Computed values

r²SCAN run on O interstitial near the Al2O3/Al0.25Ga0.75N(0001) interface, 5.9 Å into the Al0.25Ga0.75N from interface 1, the Ga face, (0001), of Al0.25Ga0.75N against Al2O3, bonded to 1 Al + 3 Ga at charge +2, bonded to 1 Al + 2 Ga at charge -2, Fermi level at the VBM of Al0.25Ga0.75N, against O2 molecules (remark: one site in one model; not checked against measurements) finished: formation energy (charge 0) = 1.28 eV, formation energy (charge -1) = 4.02 eV
HSE06 (relaxed in HSE06) run on amorphous indium gallium oxide (1:5 In:Ga) with one O replaced by N, at an O site originally bonded to Ga at 1.84 Å, Ga at 1.85 Å, Ga at 2.14 Å, Fermi level at the conduction band minimum, against ½N2 and ½O2 (remark: a learned potential made the glass; not checked against measurements, and a related check on crystals missed; one site in one model) finished: formation energy (charge +1) = 5.44 eV, formation energy (charge 0) = 4.37 eV, formation energy (charge -1) = 3.69 eV
r²SCAN run on La on Hf's site near the interface of monoclinic HfO2(001) on amorphous SiO2, 0.9 Å into the monoclinic HfO2 from interface 2, at a site bonded to 7 O, Fermi level at the VBM of monoclinic HfO2, against double hcp La and hcp Hf (remark: one site in one model; not checked against measurements) finished: formation energy (charge +1) = 1.99 eV, formation energy (charge 0) = 2.56 eV, formation energy (charge -1) = 3.36 eV
RPBE//rev-vdW-DF2 run on PF3-precovered (1.8 nm⁻²), Si-terminated CoSi2(111) with adsorbed SiH2I, 1.12 nm² cell (remark: the same calculation in rev-vdW-DF2 missed its lab check on clean surfaces) finished: formation energy (against SiH4(g), HI(g) and H2(g)) = -0.99 eV, change in adsorption energy from the clean surface (positive if weaker) = 0.10 eV